hexagonal LiY3SiS7 [P63] by r²SCAN+rVV10 => hydrostatic piezoelectric coefficient dh 13.2 pC/N, minimum principal strain per unit electric field along the polar axis -24.1 pC/N, maximum shear-mode piezoelectric charge coefficient 66.6 pC/N, highest piezoelectric coupling k² for thickness-shear vibration 27.5 %